Compound; Symmetry; System; Method; Remark; Result
MnFeCo2Ni6; P21/m; -; HSE06; doubtful: the run may have ended in a false, metastable or unconverged electronic or spin state; "mean density of states in a window of roughly ±0.4 eV centred on EF 0.297 states/eV per atom; DOS spin polarization near EF -34.93 %"
(100) UCoAs2 surface; P4/nmm; 7.8 Å thick; r2SCAN; -; net magnetic moment μ 0.49 μ_B/atom
MnCo3Ga4; P4/mmm; Ir_Co (8-fold site), 1 of 12 replaced; PET-OMat-S (machine-learned potential); -; substitution energy -0.09 eV
CaGaI3; C2/m; -; PBEsol; -; "lowest Γ-point phonon frequency excluding acoustic modes (imaginary reported as negative) 20.29 1/cm; average high-frequency dielectric constant 4.878; mean long-wavelength refractive index 2.209"
(11-20) V4AlC2P surface; P-6m2; 4.4 Å thick; LDA; -; mean density of states in a window of roughly ±0.2 eV centred on EF 0.737 states/eV per atom
CaTl2Br4; P-1; Va_Br (q = 0) (2-fold site), supercell size: 35 atoms, reference: pure elements; LDA; doubtful: it includes the strain energy of another functional's geometry; formation enthalpy 4.46 eV
Au7In6Sb2; P-3m1; Va_In (q = 0) (site 3 of 3), supercell size: 45 atoms, reference: pure elements; HSE06; doubtful: it includes the strain energy of another functional's geometry; formation enthalpy 0.99 eV
MgYSn2; I-42m; -; LAK; -; mean density of states in a window of roughly ±0.4 eV centred on EF 0.255 states/eV per atom
Rh2PdSi2; P4/mbm; -; SevenNet-0 (machine-learned potential); -; mean atomic volume 13.8 Å3/atom
(110) GaGe2Sb surface; I-42d; 4.2 Å thick; r2SCAN+SOC; doubtful: it includes the strain energy of another functional's geometry; surface energy 0.73 J/m^2
NiAu4Zn3; P4/mmm; neutral Au vacancy (next to 6 Au and 8 Zn), 32-atom cell, from the pure elements; WC; doubtful: it includes the strain energy of another functional's geometry; formation enthalpy 1.37 eV
Ca2AuO2Br; R-3m; (11-20) surface, 3.8 Å film; r2SCAN+D4; -; electron affinity (EA) 1.54 eV
V8Mo3WNi4; I4/mmm; -; r2SCAN+rVV10; doubtful: the cell and its end members may not have kept one structure; E_mix (ref. V2MoNi and V2WNi, both P4/mmm) 0.116 meV per atom
Fischer's salt (K3CoN6O12); -; -; DD-RSH-CAM; -; "computed largest eigenvalue gap in the neighborhood of the Fermi level 7.488 eV; computed highest occupied to lowest unoccupied eigenvalue gap 7.488 eV"
Ta4RuRh3Ga2Al2; Imm2; -; HISS; -; mean atomic volume 14.9 Å3/atom
(010) Ti2NbMo3 surface; Amm2; 6.5 Å thick; r2SCAN; -; "mean NN distance 2.652 Å; film thickness (nucleus to nucleus) 4.386 Å; smallest interatomic separation 2.579 Å"
IrRhNi2; I-4m2; -; SevenNet-0 (machine-learned potential); -; mean atomic volume 12.7 Å3/atom
PdAuNiSn2; P3m1; -; AM05; -; mean density of states in a window of roughly ±0.4 eV centred on EF 0.384 states/eV per atom
4H-Ge; P63/mmc; V substituting for Ge (site 2 of 2), 1 in 32; r2SCAN; -; "a-axis lattice constant 4.006 Å; unit-cell parameter c 13.22 Å; mean distance between the dopant and its 4 nearest neighbours 2.474 Å; ΔV_atom/V_atom 0.783 %"
VFe8Pd3; Pmmm; -; PBEsol; doubtful; "a-axis lattice constant 3.677 Å; cell length b 3.657 Å; unit-cell parameter c 10.97 Å; density ρ 9.197 g cm⁻³; mean NN distance 2.577 Å; average nearest-neighbor distance around V (CN = 14) 2.740 Å"
CaBi2F8; -; (100)-cut slab, ca. 8 Å thick, in the ordered crystal's own setting; BEEF-vdW; -; computed lowest direct band-gap energy E_dir 4.310 eV
Mg2ZnCdS3Se; P4/mmm; -; AM05; -; bulk modulus 76 GPa
Pd6AgSb; P4/mmm; Cd_Ag, 1 of 4 replaced; PBEsol; -; mean density of states in a window of roughly ±0.4 eV centred on EF 0.780 states/eV per atom
ZrTa2Pt2Se10; P3m1; Bi_Pt (site 2 of 2), 1 of 6 replaced; r2SCAN+D3(BJ)-ATM+SOC; -; mean density of states in a window of roughly ±0.4 eV centred on EF 0.337 states/eV per atom